DFT results

[RPBE-D3//r2SCAN+rVV10] W(NtBu)2(NMe2)2 adsorbed on α-cristobalite SiO2(101) with 4.9 Si-CH3 per nm², intact molecule, surface coverage 0.61 nm^-2 (remark: not checked against measurements): binding energy to the surface (negative if bound) = -0.69 eV